| Crystal | Symmetry | Theory | Result |
|---|---|---|---|
| Ag2OF3 | P-1 | r2SCAN+rVV10 | electric field gradient Vzz at O 16.1 ×10²¹ V/m²; oxygen electric field gradient (EFG) asymmetry parameter 0.10; magnitude of CQ(O) 9.98 MHz; highest-frequency O NQR line 2.99 MHz |
| Fe3ZnC | R-3m | HSE06 | calculated E_gap 0.0 eV |
| ZrTeS2 | P21/m | r2SCAN+rVV10 | formation energy -1.3 eV atom⁻¹ |
| Sc4Mn2Zn3C3 | C2/c | r2SCAN | mean Bader charge on scandium atoms 1.62 e; mean Bader charge on manganese atoms 0.74 e; mean Bader charge on zinc atoms -0.76 e; mean Bader charge on carbon atoms -1.89 e |
| Rb3AlBi2 | Ibam | r2SCAN+rVV10 | conduction-band effective mass along a 0.098 m_0; electron mass parallel to the c-axis 0.12 m_0; electron effective mass me* along the b direction 0.13 m_0 |
| Li2AgCuS2 | Ibam | r2SCAN | electric field gradient Vzz at Li -0.036 ×10²¹ V/m²; lithium electric field gradient (EFG) asymmetry parameter 0.32; magnitude of CQ(Li) 0.035 MHz; highest-frequency Li NQR line 0.018 MHz; electric field gradient Vzz at Ag 1.37 ×10²¹ V/m²; silver electric field gradient (EFG) asymmetry parameter 0.13 |
| GeVSe3 | P2_1/m | r2SCAN+rVV10 | magnitude of CQ(V) 5.56 MHz; highest-frequency V NQR line 1.15 MHz |
| Hg4InBr | P-1 | r2SCAN | solar energy absorption of an opaque layer 51 %; fraction of daylight transmitted by a 10-nm-thick film 23 %; hyperbolic window width 0.00 eV; interband ε2 averaged over 800–2500 nm 14 |
| Fr3KPo2 | P-4m2 | HSE06 | calculated minimum direct band gap 1.79 eV; calculated energy gap including spin-orbit interaction 1.25 eV; calculated min. direct gap (incl. SOC) 1.27 eV |
| Hf2InAl | P4/mmm | r2SCAN | volume-normalised absorption cross-section of a small spherical particle in water over 400–700 nm 15 μm²/μm³; volume-normalised absorption cross-section of a small spherical particle in water over 700–1350 nm 7.4 μm²/μm³ |
| platinum pyrophosphate | P-1 | r2SCAN | pressure derivative of the band gap 47.1 meV/GPa; calculated bandgap volume deformation potential αV -3.08 eV; calculated direct-gap volume deformation potential aV -2.76 eV; B 65.4 GPa |
| HfCuZn2 | F-43m | r2SCAN | formation energy -0.2 eV atom⁻¹ |